DFT results

## Mn3 O6 W1 in R-3, neutral V_Mn defect, 40 atoms/cell
r2SCAN+rVV10 results
remark: not the ground state
total spin moment per cell: 53 Bohr magnetons
highest spin magnetic moment among all atomic sites: 4.262 Bohr magnetons